Computed values

CaZrN2 in #74 / r2SCAN / density of states within about 0.4 eV of the Fermi level: 0.092 states/eV per atom
In4AlP4Sb in #44, (010) face, 8.4 Å film / HSE06 / calculated band gap: 1.2 eV
CaNiGa4 in #51 / PET-OMat-S (machine-learned potential) / bulk modulus: 62 GPa
Cd3ZnS3Te in #156, (11-20) face, 4.1 Å film / PET-OMAD-S+D3(BJ) (machine-learned potential) / surface energy: 0.4 J/m²
Sr2Bi2O2Te3 in #12, (010) face, 6.4 Å film / r2SCAN / mean distance to the nearest neighbour: 2.491 Å / distance between the film's outermost nuclei: 4.553 Å / shortest distance between two atoms: 2.044 Å
zirconium monogermanide (ZrGe) in #63, (010) face, 15.1 Å film / HSE06 / density of states within about 0.2 eV of the Fermi level: 0.428 states/eV per atom
AuIn8 in #139 / MS-B86bl / density of states within about 0.2 eV of the Fermi level: 0.403 states/eV per atom
Ga2Si2O7 in #12, (110) face, 4.8 Å film / r2SCAN / surface energy: 0.7 J/m²
MgAuBiTe3 in #11, (100) face, 8.4 Å film / HSE12s (remark: doubtful: it includes the strain energy of another functional's geometry) / surface energy: 0.1 J/m²
WMoS4 in Cm, Se substituting for S (site 1 of 4), 1 in 24 / r2SCAN+D3(BJ) / lattice constant a: 12.52 Å / lattice constant b: 3.177 Å / lattice constant c: 5.502 Å / mean distance from the doped site to its 3 nearest neighbours: 2.524 Å / change in volume per atom: 0.690 %
Ba4TeI4 in #12 / PBEsol / density of states within about 0.2 eV of the Fermi level: 0.420 states/eV per atom
LiBa3Ta2O9 in P-3m1 / LAK / density of states within about 0.4 eV of the Fermi level: 0.625 states/eV per atom
Ag2CdP2S6, nanosheet / vdW-DF2 / calculated widest gap near the Fermi level: 1.941 eV / calculated gap between filled and empty levels: 1.941 eV
Al6C3N2 in #166, bromine at the nitrogen position, 1 in 8 / r2SCAN / lattice constant a: 3.301 Å / lattice constant c: 40.76 Å / change in volume per atom: 4.040 %
ZrTi2Pt4Si4 in #44 / r2SCAN / energy of formation: -0.9 eV per atom
Na2LaSbTe4 in #10, sulfur at the tellurium position (next to 1 La, 3 Na and 2 Sb), 1 in 16 / r2SCAN / lattice constant a: 7.830 Å / lattice constant b: 4.507 Å / lattice constant c: 7.875 Å / mean distance from the doped site to its 6 nearest neighbours: 2.999 Å / change in volume per atom: -1.533 %